* 3C-SiC, In_Si defect: DD-RSH-CAM (remark: this charge state isn't settled) distance from the In atom to its nearest neighbour, C (charge 0) 2.11 Å, displacement of the In atom from the lattice site (charge 0) 0.02 Å, distance from the In atom to its nearest neighbour, C (charge -1) 2.13 Å, displacement of the In atom from the lattice site (charge -1) 0.00 Å
* a-SiO2 in the dried state (surface concentration of free OH: 1.4/nm²) with Si sites that are strained and exposed, reaction SiH3Me → SiCH5* + H* (SiH3Me = methylsilane), in-plane cell area 1.45 nm², pressure of the gas 10 Pa: transition-state theory on HSE06-D3(BJ)//r2SCAN+rVV10 (remark: r2SCAN+rVV10 missed its lab check on sticking probabilities; one patch of a glass that a learned potential made; the slab has a lower form; with estimated vibrations) log10 of the rate constant of the reaction from the adsorbed state in s⁻¹ (250 °C) 7.2
* interstitial N at the coincidence interface of B20 CoSi(001) with Ti(0001), lowest-energy interstitial site, 1 solute atom per 1.15 nm², 6:15 surface-cell match, 0° rotation, Ti strains of 3.4% and -0.5%: r2SCAN (remark: not checked against measurements; an idealized interface, with no sites tried inside the Ti; the partner has distorted; the host has moments that may be an artifact; the interface was relaxed in a higher electronic state) segregation energy from an interstitial site in bulk CoSi (negative if bound) -5.69 eV
* free sheet of graphene, one impact of a neutral 35 eV Ar atom, incident along the normal, aimed at a point 0.1 Å from the middle of the widest gap between the top atoms, on a line that passes 1.32 Å from C at the top and 1.36 Å from C at the top, slab at 0 K, at the moment of the greatest force on the projectile: r2SCAN+rVV10 on r2SCAN geometries (remark: not checked against measurements; one trajectory, not a mean) potential energy (relative to the slab at rest and the projectile far away) 18.79 eV
* Cu at the Σ5 (310)[001] symmetric tilt grain boundary in bcc Mo, one solute atom per 0.78 nm²: PBEsol (remark: only its sign in r2SCAN was checked against measurements) Rice-Wang change in the work of separation per solute atom (negative if embrittling) (solute at its most stable site on either fracture surface) -1.09 eV
* gaseous ReI5, name: rhenium pentaiodide: ωB97M-V//ωB97X-D3(BJ) (remark: not checked against measurements; a ground state's spin is unsure) adiabatic ionization energy (the cation is rearranged) 8.31 eV
* O vacancy near the monoclinic-HfO2(001)/amorphous-SiO2 interface, 6.2 Å into the amorphous SiO2 from interface 1, at a site bonded to 2 Si, Fermi level at the VBM of monoclinic HfO2, against O2 molecules: HSE06 (remark: one site in one model; not checked against measurements) formation energy (charge +1) 3.73 eV, formation energy (charge 0) 4.87 eV
* NH2/NH-terminated amorphous Si3N4 (4.3 NH2/nm², 4.3 NH/nm²), tricarbonyl(2,3-dimethylbutadiene)ruthenium adsorbed on a full inhibitor layer of butanal (bound by butanal → C4H8O*; 0.9 per nm²), 1.16 nm² supercell: r2SCAN+rVV10 (remark: one patch of a glass that a learned potential made; the slab has a lower form) shortest distance from the molecule's O to the surface's H 2.29 Å, height of the precursor's Ru above the undisturbed layer's top heavy atom -1.4 Å, net Bader charge of the adsorbed molecule -0.02 e
* amorphous HfO2 with 6.7 F per nm²: HSE06//r2SCAN+rVV10 (remark: one small patch, and a learned potential made the glass; the surface is metastable, as it has a lower form; a thin slab's edges, which may be those of its other face) valence band maximum relative to the vacuum level -7.78 eV, conduction band minimum relative to the vacuum level -2.33 eV
* the gas-phase reaction PtHMe(cod) → Pt(cod) + CH4, cod: 1,5-cyclooctadiene: transition-state theory on CCSD(T)//PBE0-D3(BJ) (remark: not checked against measurements; the saddle lies below the separated products) log10 of the high-pressure rate constant in s⁻¹ (200 °C) 0.2, log10 of the high-pressure rate constant in s⁻¹ (300 °C) 3.2, log10 of the high-pressure rate constant in s⁻¹ (400 °C) 5.0
* H-covered Si(001)-2×1 with unrebonded SB steps, reaction SiH4(g) + H* → SiH3* + H2(g) (exchange with a surface group; the molecule's Si atom gives one of its own H atoms to the leaving group, and takes the surface's) at a surface Si atom at a step's edge, 4.73 nm² cell: r2SCAN+rVV10 (remark: not checked against measurements; a lower path may exist) activation barrier (from the adsorbed state) 2.33 eV, transition-state energy (relative to the separated reactants) 2.15 eV, reverse barrier (from the adsorbed products) 2.19 eV, overall barrier (largest rise from any state to a later one, desorption included) 2.33 eV
* HfB2 (P6/mmm), dissolved Ru, rich limits from the elemental reference phases or the onset of spontaneous vacancy formation, neglecting secondary compound phases: r2SCAN (remark: this method missed its lab check; may not be converged with the cell's size; this route is in doubt) equilibrium activation energy of diffusion by Hf vacancies, from its most stable site (Hf-rich) 9.60 eV, equilibrium activation energy of diffusion by Hf vacancies, from its most stable site (B-rich) 6.22 eV
* gas-phase reaction Ru(chd)(CO)3 → Ru(chd)(CO)2 + CO, chd: 1,3-cyclohexadiene: rev-vdW-DF2//PBE0-D3(BJ) (remark: the same calculation in ωB97M-V missed its lab check) reaction enthalpy at 298 K 174.7 kJ/mol
* Zr2Cd (I4/mmm): PBEsol + Boltzmann transport with electron-phonon scattering (remark: the same calculation in r2SCAN missed its lab check on Hall coefficients for a constant mean free path) ordinary weak-field Hall coefficient at 295 K (negative if electron-like) (field along a) 6.01 ×10⁻¹⁰ m³/C, ordinary weak-field Hall coefficient at 295 K (negative if electron-like) (field along c) -0.647 ×10⁻¹⁰ m³/C, ordinary weak-field Hall coefficient at 295 K (negative if electron-like) (averaged over directions) 3.79 ×10⁻¹⁰ m³/C, phonon-limited Hall mobility at 295 K (from the means over directions) 14 cm²/(V s)
* H3PO4 attack on a Si(OSiH3)2(OH)-OH cluster representing SiO2 with Si–O bond rupture in aqueous medium, plus 3 explicit H2O, etchant conc. 1 M, proceeding associatively: LC-ωPBE-D3(BJ)/SMD//B3LYP-D4 (remark: this method missed its lab check) Gibbs energy of the reactant complex relative to the separated reactants (25 °C) 15.9 kJ/mol, Gibbs energy of the first transition state relative to the separated reactants (Si-O forms, 25 °C) 52.8 kJ/mol, Gibbs energy of the first intermediate relative to the separated reactants (adduct, 25 °C) 43.1 kJ/mol, Gibbs energy of the second intermediate relative to the separated reactants (adduct, 25 °C) 57.3 kJ/mol, Gibbs energy of the third transition state relative to the separated reactants (Si-O breaks, 25 °C) 61.7 kJ/mol, Gibbs energy of the product complex relative to the separated reactants (25 °C) 21.0 kJ/mol
* gallium zinc oxide (amorphous, 2 Ga per 1 Zn), Zn atom (neighbours O at 1.93, 1.94, 1.98 and 2.06 Å; nearest metal Ga at 3.06 Å; 2.32 Å from the defect) at interstitial H (charge +1; as a hydroxyl; nearest metals Zn at 2.3 Å, Ga at 2.4 Å, Zn at 2.6 Å, Zn at 2.8 Å and Ga at 3.1 Å): LAK on r2SCAN geometries (remark: such values missed their lab check; a learned potential made the glass) quadrupole coupling C_Q of ⁶⁷Zn -21.5 MHz, field-gradient asymmetry η 0.87
* wurtzite GaN with In on 33.3% of the cation sites, stress-free, one quasi-random Ga32In16N48 cell: LDA (remark: the same calculation in r2SCAN+rVV10 missed its lab check) optical permittivity perpendicular to c 6.55, optical permittivity along c 6.76
* gas-phase ion-pair formation e⁻ + SbCl2(OMe) → SbCl(OMe)⁺ + Cl⁻ + e⁻: CCSD(T)//ωB97X-D3(BJ) (remark: not checked against measurements) thermochemical threshold energy at 0 K 7.60 eV
* GaN with SiO2 films on its polar faces, Ga atom (bonded to 3 N at 1.87 to 1.88 Å; 2.4 Å from the defect's centre; 5.7 Å into the GaN from the interface at the Ga face (0001) of GaN) (the lower in binding energy of 2 such) at an N vacancy (charge +3; 5.9 Å into the GaN from the interface at the N face (000-1) of GaN) in a stack: r2SCAN ΔSCF on HSE06 geometries (remark: atoms' shifts narrowly missed their lab check; one small model of the interface; not converged with the cell's size) core-level Ga 2p binding-energy shift (relative to the mean line inside the GaN without the defect) 1.69 eV
* a Si dangling bond (backed by three Si) near the interface of Al2O3 on Si(001), 0.5 Å into the Si from interface 2, the lower (001) face of Si against Al2O3, total charge +1, reaction: Si-H + H on an anion → bare Si + H2: HISS + transition-state theory with a kT/h prefactor (remark: one path at one site in one model; the same calculation in HSE06 missed its lab check) log10 of the zero-point-corrected forward rate per second (at 125 °C) -12.7, log10 of the zero-point-corrected forward rate per second (at 400 °C) -2.0, log10 of the zero-point-corrected reverse rate per second (at 125 °C) 8.3, log10 of the zero-point-corrected reverse rate per second (at 400 °C) 10.4
* Sr-doped rock-salt MgO (1 Sr replacing Mg in 16 formula units), stress-free, space group Im-3m, pseudocubic axes a ≤ b ≤ c, single domain at 0 K and fixed strain: r2SCAN+rVV10 with PBEsol's Born charges and ε∞ (remark: not checked against measurements; r2SCAN+rVV10 misses the rise in permittivity seen in real (Be,Mg)O films) permittivity between fields of ±1 MV/cm (along c) 12.2, polarization induced by 1 MV/cm (along c) 0.99 μC/cm², energy density stored at 1 MV/cm (along c) 0.50 J/cm³
* capture of a free electron by vapor-phase GeCl3(OSiH3) with dissociation to GeCl3⁻ + SiH3O: PBE0-D3(BJ)//ωB97X-D3(BJ) (remark: not checked against measurements) thermochemical threshold energy at 0 K 0.38 eV
* freestanding (010)-oriented monoclinic ZrO2 (P21/c) thin film with a thickness of 6 cation layers, HCl adsorbed on both faces, 1 per 27 Å² on each: r2SCAN+rVV10 (remark: the same calculation in HSE06 missed its lab check; sensitive to the arrangement of H; the k-mesh can miss a band edge) ionisation energy (from the bulk band edge, mean of both faces) 8.37 eV
* decomposition of adsorbed BH2OC(CF3)(CHC(CF3)(O)) to adsorbed hfac and BH2 on Ru(0001), hfac: hexafluoroacetylacetonate: optB88-vdW//rev-vdW-DF2 (remark: the same calculation in rev-vdW-DF2 missed its lab check) activation barrier from the adsorbed reactant 0.72 eV, energy of the transition state relative to the gas-phase reactant -2.32 eV
* GeP3 (R-3m), r²SCAN geometry: r2SCAN+SOC + Boltzmann transport with a constant mean free path (remark: not checked against measurements) transverse orbital magnetoresistance Δρ/ρ (averaged over three axes, with field times mean free path at 100 T nm) 0.69 %, transverse orbital magnetoresistance Δρ/ρ (averaged over three axes, with field times mean free path at 1000 T nm) 24 %, longitudinal orbital magnetoresistance Δρ/ρ (averaged over three axes, with field times mean free path at 100 T nm) 0.38 %, longitudinal orbital magnetoresistance Δρ/ρ (averaged over three axes, with field times mean free path at 1000 T nm) 15 %
* near-interface Si dangling bond with three N back-bonds at Si3N4 on both polar faces of Al0.25Ga0.75N, 5.1 Å into the amorphous Si3N4 from interface 2, the N face, (000-1), of Al0.25Ga0.75N against Si3N4, total charge +1, reaction: Si-H + H on an anion → bare Si + H2: HSE06 (remark: one path at one site in one model; the H2 is bound to the site; the reactants have a lower arrangement; not checked against measurements) forward barrier 1.88 eV, reaction energy (final less initial state) 1.30 eV
* amorphous In-Ga-Zn oxide (In:Ga:Zn = 1:1:2), Zn atom (bonded to 5 O; 3.55 Å from the defect) at an O vacancy (charge 0; the missing O was bonded to 2 Ga and 1 Zn; nearest metals Ga at 1.6 Å, Ga at 1.6 Å, Zn at 2.4 Å, Zn at 3.2 Å and Zn at 3.6 Å): r2SCAN (remark: not checked against measurements; a learned potential made the glass; with the core hole its sign may differ) initial-state Zn 1s binding-energy shift (relative to its element's mean in the defect-free film) -0.24 eV, initial-state Zn 1s binding-energy shift (relative to the same atom without the defect) 0.01 eV
* bixbyite In2O3 (Ia-3), vacancy on In's site, In site with S6 symmetry, charge state -3, free-carrier scattering neglected: HSE06 (partly with r2SCAN force constants) + T-matrix and Boltzmann transport (remark: the same calculation in r2SCAN missed its lab check on dopants that give free carriers; the defect's scattering is probably a little low; rough, as it's largely extrapolated to long waves; a lower structure may have been missed; this charge state may not be the stable one) lattice thermal conductivity at 300 K (1e21 defects/cm³) 4.34 W/(m K)
* amorphous InGaZnO4 generated with a cooling rate of 270 K/ps, Ga atom (bonded to 5 O; 3.88 Å from the defect) at an O vacancy holding two H (charge 0; as two H on metals; the missing O was bonded to 3 Zn; nearest metals Zn at 1.6 Å, Zn at 2.1 Å, Zn at 2.3 Å, Zn at 3.1 Å and In at 3.7 Å): r2SCAN (remark: not checked against measurements; a learned potential made the glass; with the core hole its sign may differ) initial-state Ga 1s binding-energy shift (relative to its element's mean in the defect-free film) 0.10 eV, initial-state Ga 1s binding-energy shift (relative to the same atom without the defect) -0.04 eV
* bare Cu(100), ordered monolayer of the sulfonic acid C18H38O3S (R-SO3H → RSO3* + ½ H2, R = octadecyl): rev-vdW-DF2 (remark: this kind of calculation missed its lab check) packing density with the lowest energy per molecule (out of 3.94, 4.51 and 5.26) 4.51 molecules/nm²
* Al2 cluster on Al(111), most stable horizontal arrangement: r2SCAN+rVV10 shortest Al-Al distance within the cluster 2.64 Å, shortest distance to a surface Al atom 2.62 Å, net Hirshfeld spin moment on the cluster 0.0 μB, adhesion energy against the free cluster frozen in this shape (positive if bound) 4.51 eV
* InSb (F-43m), Se on Sb's site at the intrinsic stacking fault on (111), net charge +1 e: PBEsol on rescaled r2SCAN geometries (VASP) (remark: not checked against measurements; uncertain by about 0.005 eV from the potential step across the fault) segregation energy (on the site nearest the fault plane, negative if bound, from the side of the polar fault on which the guest's energy is lower) -0.018 eV